Computed values

MgSc₂Se₄, isolated sheet; DFT-LDA; calculated band gap 1.41 eV
beta-Ge₃N₄ in P6₃/m, no. 176, initialized in the P63 phase; HSE06@PBE; calculated band gap 3.61 eV